Compound; Space group; Functional; Result
monoclinic Ag2Cr2GeS6; No. 12; r²SCAN; maximum spin moment within an atomic sphere 2.66 μB
trigonal TlPdRhF6; No. 149; r²SCAN; maximum spin moment within an atomic sphere 1.41 μB
tetragonal Mg2MoO4; No. 91; r²SCAN+U; maximum spin moment within an atomic sphere 1.08 μB
orthorhombic NaV2O5; No. 31; r²SCAN+U; "maximum spin moment within an atomic sphere 0.55 μB; energy by which the best altermagnetic configuration is favored over the best non-altermagnetic one -23 meV per magnetic atom"